DFT results

| compound | space group | theory | density of states within about 0.2 eV of the Fermi energy [states/eV per atom] |
|---|---|---|---|
| alpha-ZrSi | - | r2SCAN meta-GGA | 0.249 |
| MoIr | P-3m1 | WC | 0.945 |